We ran BLYP on the monoclinic MgHf2S4(0 0 1) surface (C2/m, monoclinic) (film thickness 11.0 Å) (remark: doubtful) and found that its density of states within about 0.2 eV of the Fermi level is 0.438 states/eV per atom.
We ran r2SCAN meta-GGA on substitutional Hg on the In site (site 2 of 3) in monoclinic YSc3In3N7 (Cm, monoclinic) (1 in every 9 substituted) and found that its lattice constant a is 14.38 Å, its lattice constant b is 3.297 Å, its lattice constant c is 7.960 Å, its mean distance from the doped site to its 6 nearest neighbours is 2.458 Å and its change in volume per atom is 0.622 %.